Calculated properties

When the reaction Ru(tmm)(CO)3 → Ru(tmm)(CO)2* + CO (Ru(tmm)(CO)3 = tricarbonyl(trimethylenemethane)ruthenium) at a full inhibitor layer of acetic acid (bound by AcOH + OH* → C2H3O2* + H2O; 5.4 per nm²) on a-Al2O3 (7.2 OH/nm²) (surface cell area 1.11 nm²) is calculated with r2SCAN+rVV10 (remark: not checked against measurements; a surface atom is drawn up, over an unknown barrier; one patch of a glass that a learned potential made; the reference layer relaxed to a lower form; the slab has a lower form), the ΔE_rxn (separated reactants → adsorbed products) is 1.79 eV and the E(separated products) − E(separated reactants) is 1.96 eV. When SiH2CH2CHCH2_ad → SiHCH2CHCH2_ad + H_ad on PtSi (011) (Si-terminated, axes b < a < c) is calculated with optB88-vdW//rev-vdW-DF2 (remark: not checked against measurements), the reaction energy for separately adsorbed reactants and products is -0.46 eV. When the reaction Sc(cyclo[C(CH2)CHCHCHCH])(MeCp)2* → Sc(MeCp)2* + cyclo[C(CH2)CHCHCHCH]* on Al/Sc-terminated Al3Sc(111) is calculated with rev-vdW-DF2 (remark: this method puts whole depositions too far uphill; a bond is so stretched that an adsorbate may be little more than its pieces), the reaction energy for separately adsorbed reactants and products is -0.37 eV. When SiHCl* → SiCl* + H* on Cu(111) is calculated with rev-vdW-DF2 (remark: not checked against measurements), the reaction energy for separately adsorbed reactants and products is -0.13 eV.